Calculated properties

[r2SCAN+rVV10//rev-vdW-DF2] reaction H2* → 2 H* on Ru(0001) precovered with 1.9 PhEt per nm², 1.59 nm² cell, PhEt: ethylbenzene (remark: the same calculation in rev-vdW-DF2 missed its lab check on clean surfaces' barriers): E_a,rev (from separately adsorbed products) = 0.71 eV, E_TS relative to the gas-phase reactant = -0.52 eV
[RPBE//r2SCAN+rVV10] bare C54-TiSi2(001), reaction Ru(EtCp)(NC4H4) → C11H12NRu* + H* (by C-H scission; Ru(EtCp)(NC4H4) = (ethylcyclopentadienyl)(pyrrolyl)ruthenium), 1.57 nm² cell (remark: not checked against measurements; its electronic state is in doubt; other bonds change too; the slab has a lower form): energy of the adsorbed products relative to the separated reactants = -1.39 eV